Computed values

Compound & System & Functional & Activation barrier from the adsorbed reactant [eV] \\
\hline
reaction Ru(cyclo[C(C(CH3)2)CHCHC(CH3)CHCH])(tmm)* → Ru(tmm)* + cyclo[C(C(CH3)2)CHCHC(CH3)CHCH]* on Ru(0001) & tmm: trimethylenemethane & RPBE//rev-vdW-DF2 & 1.05 \\